Simulation summary

Within r²SCAN, Ba3Sc4O9 [R-3] (+1.5% biaxial strain in the (11-20) plane) is found to have a lattice parameter a of 5.843 Å, a unit-cell edge length c of 24.17 Å, a ρ of 5.191 g/cm³, an average distance from each atom to its closest neighbor of 2.205 Å, a minimum distance from Sc to its nearest neighbors of 2.071 Å and a largest Sc–ligand distance in the first coordination shell of 2.273 Å.
Hf3TiGe2 [Fmm2] was studied in PBEsol, where its lattice parameter a equals 5.203 Å, its unit cell dimension b equals 9.069 Å, its unit-cell edge length c equals 9.203 Å, its ρ equals 11.14 g/cm³ and its average distance from each atom to its closest neighbor equals 2.709 Å.
rhombohedral HgZn4SSe4 [R3m] was studied in HSE06, where its lattice parameter a equals 4.049 Å, its unit-cell edge length c equals 49.99 Å, its ρ equals 5.684 g/cm³, its average distance from each atom to its closest neighbor equals 2.453 Å, its minimum distance from Se to its nearest neighbors equals 2.457 Å and its largest Se–ligand distance in the first coordination shell equals 2.627 Å.
rhombohedral KRhSe2 [R3m] was studied in HSE06, where its lattice parameter a equals 3.820 Å, its unit-cell edge length c equals 21.72 Å, its ρ equals 5.444 g/cm³, its average distance from each atom to its closest neighbor equals 2.697 Å, its minimum distance from Se to its nearest neighbors equals 2.516 Å and its largest Se–ligand distance in the first coordination shell equals 2.519 Å.
Within r²SCAN, trigonal TiWTaC3 [P3m1] is found to have a lattice parameter a of 3.101 Å, a unit-cell edge length c of 7.587 Å, a ρ of 11.79 g/cm³ and an average distance from each atom to its closest neighbor of 2.185 Å.
ZrTaSi [P4/nmm] was studied in r²SCAN, where its lattice parameter a equals 3.827 Å, its unit-cell edge length c equals 7.430 Å, its ρ equals 9.164 g/cm³, its average distance from each atom to its closest neighbor equals 2.744 Å and its Zr–neighbour distance averaged over the 5 closest atoms equals 2.812 Å.
cubic ZrPtGe [F-43m] was studied in r²SCAN, where its lattice parameter a equals 6.170 Å, its ρ equals 10.15 g/cm³, its average distance from each atom to its closest neighbor equals 2.672 Å, its minimum distance from Pt to its nearest neighbors equals 2.672 Å and its largest Pt–ligand distance in the first coordination shell equals 2.672 Å.
trigonal HfSnS2Se2 [P-3m1] (-1.5% equibiaxial strain in (0001)) was studied in r2SCAN+D3(BJ), where its lattice parameter a equals 3.648 Å, its unit-cell edge length c equals 12.20 Å, its ρ equals 6.132 g/cm³, its average distance from each atom to its closest neighbor equals 2.604 Å, its minimum distance from S to its nearest neighbors equals 2.566 Å and its largest S–ligand distance in the first coordination shell equals 2.566 Å.